Calculated properties

[PET-OMat-S (machine-learned potential)] MgEu [Pm-3m], uniaxial strain ε = -2% along [001]: cell volume per atom = 32 Å³/atom
[r2SCAN+rVV10] MoReTe₄ [P-6m2]: electronic DOS in a window of about ±0.2 eV centered on the Fermi energy = 0.320 states/eV per atom, spin polarization near the Fermi level = 77.65 %, highest spin moment of any atom = 1.013 μ_B
[PBE+D3(BJ)] ordered W₀.₅Mo₀.₅S₁.₅Te₀.₅ [P3m1], -1.5% (0001) biaxial strain: cell volume per atom = 18 Å³/atom
[PBE+U] Li₂MnF₆ [P-42₁m] (remark: doubtful: it includes the strain energy of another functional's geometry): ΔE vs. P42/mnm order = 226.0 meV atom⁻¹
[PET-MAD-S 1.6+D3(BJ) (machine-learned potential)] CdHgTe2 [P3m1], +0.5% biaxial strain in the (0001) plane (remark: without LO-TO splitting): highest-frequency Γ mode without LO–TO splitting = 146 cm-1
[PET-MAD-S 1.6 (machine-learned potential)] GaGe [P6₃mc]: formation energy = 0.2 eV/atom
[r2SCAN+rVV10] Ge2SbInS5 [P3m1]: formation energy = -0.4 eV/atom
[r²SCAN] ScAgSTe [Pmm2]: cell volume per atom = 23 Å³/atom
[PET-OMat-S (machine-learned potential)] ordered PtSi₀.₂₅Ge₀.₇₅ [Pm]: cell volume per atom = 18 Å³/atom
[PET-OMAD-S (machine-learned potential)] TaCr₂ [P6₃/mmc], -1.2% (11-20) biaxial strain: strain energy E_s = 2.030 meV atom⁻¹, mean in-plane stress σ_∥ (positive = tensile) = -2.158 GPa
[GGA-PBE] HgZrNSb [P3m1], at the lattice parameters of HgTiNSb: ⟨v_F⟩ = 2.739 10⁵ m/s
[WC] ordered Ga₀.₆Al₀.₄As [I-4m2]: conduction-band effective mass = 0.05 m0